| crystal | space group | theory | remark | heat of formation [eV per atom] |
|---|---|---|---|---|
| tetragonal Ba$_{2}$Sn$_{2}$S$_{5}$O | I4/mmm, No. 139 | hybrid DFT (HSE06) | doubtful: it includes the strain energy of another functional's geometry | -1.2 |
| monoclinic YLu$_{3}$W$_{4}$N$_{12}$ | C2, No. 5 | DFT (PBEsol) | - | -1.0 |